First-principles data

Ga4Ca in I4/mmm, #139
functional: r2SCAN meta-GGA
imaginary part of the interband dielectric function at 3 eV: 23
imaginary part of the interband dielectric function at 5 eV: 5.5

Hf2TiAlC in P4/mmm
functional: r2SCAN meta-GGA
imaginary part of the interband dielectric function at 0.5 eV: 30
imaginary part of the interband dielectric function at 0.75 eV: 26
imaginary part of the interband dielectric function at 1 eV: 18
imaginary part of the interband dielectric function at 1.25 eV: 15
imaginary part of the interband dielectric function at 1.5 eV: 13
imaginary part of the interband dielectric function at 2 eV: 15